Calculations on the Mo7HfN12 (112) surface (Cm) with r²SCAN yield a surface energy of 1.74 J/m2.
Calculations on the Zn4Ba4Ge19 (10-11) surface (R3c) with r²SCAN yield a surface energy of 0.72 J/m2.